amorphous HfO2 on amorphous InGaZn4O7, O atom (bonded to 1 O at 1.44 Å, 1 In at 2.13 Å and 1 Hf at 2.34 Å; bonded to the added In; 1.3 Å into the amorphous HfO2 from the interface) at In on Hf's site (charge +1; 0.6 Å into the amorphous HfO2 from the interface) in a stack; HSE06 hybrid DFT (remark: one small model of the interface; includes a wider rearrangement of the stack); O IAO charge (ground state): -0.48 e
hexagonal BN, pair made of a beryllium substitutional on boron and an aluminum substitutional on boron, at the measured lattice, charge -1, atom: Al with 4 N at 1.75 to 2.01 Å, part of the defect; PBEsol ΔSCF on r2SCAN geometries (remark: such values missed their lab check, which had only other elements); Al 2p core-level shift with respect to Al_B in the 0 charge state: -0.65 eV
grain-boundary diffusion of Cu in the fcc Rh Σ5 (001) twist boundary; r2SCAN meta-GGA (remark: this method missed its lab check; may depend on the cell's width); activation energy difference relative to bulk diffusion, along the easiest direction: -1.64 eV; effective boundary activation energy with segregation, Q_gb + E_seg, minus the bulk activation energy (lowest-Q direction): -1.85 eV
amorphous In-Ga-Zn-O (In:Ga:Zn = 1:2:1), O atom (bonded to 1 In, 1 Ga and 1 Zn; 2.40 Å from the defect) at interstitial H (charge +1; as a hydroxyl; nearest metals In at 2.6 Å, Zn at 2.7 Å, In at 2.8 Å, Zn at 2.9 Å and In at 3.0 Å); r2SCAN meta-GGA (remark: not checked against measurements; a learned potential made the glass; without the cell's charged background, about 0.2 eV higher per unit of positive charge; with the core hole its sign may differ); O 1s binding energy shift without final-state effects, relative to the O average in the defect-free film: 0.03 eV; initial-state oxygen 1s core-electron binding energy minus that of the same atom without the defect: -0.02 eV
Cl diffusion into the Si-terminated IrSi(011) surface, b < a < c, Cl coverage 1.3 nm⁻², from the lowest-energy adsorption site to the lowest-energy site at depth ≤ 2.15 Å; RPBE on rescaled rev-vdW-DF2 geometries (remark: not checked against measurements; a whole plane shifted sideways, so it may depend on the slab's size; the saddle leads to a state with a displaced host atom); overall barrier height excluding zero-point energy: 7.11 eV
the reaction Al(acac)Cl2* → AlCl2* + acac* on Al/Cu-terminated η2-CuAl(001) (axes b < c < a), acac: acetylacetonate; harmonic transition-state theory on rev-vdW-DF2 (remark: this method missed its lab check on barriers; the saddle has no imaginary mode on a rigid slab; the barrier may be too low, as DFT didn't follow the whole path); lg(k_fwd/s⁻¹) at 200 °C: -2.6; lg(k_fwd/s⁻¹) at 300 °C: 0.2; lg(k_fwd/s⁻¹) at 400 °C: 2.2; log10(k_rev/s⁻¹) at 300 °C, per site at unit coverages: 6.1; log10 of the reactive sticking probability at 300 °C: 0.0
ordered Ga0.75Al0.25P (P-43m), strontium substitutional on aluminum, chemically ordered alloy; r2SCAN meta-GGA; Sr–P nearest-neighbour bond length for charge 0: 2.74 Å; off-center displacement of Sr (charge state 0): 0.66 Å; Sr–P nearest-neighbour bond length for charge -1: 2.75 Å; off-center displacement of Sr (charge state -1): 0.10 Å
clean Mo(110) surface, band of the W-F stretch of F bonded to W (one mode per cell) at the reacting site after the step WF6 → WF5* + F*, A_cell = 1.1 nm²; DFT (PBEsol) (remark: not checked against measurements; the product may have lower forms); IR intensity per cell with the field normal to the surface: 110 km/mol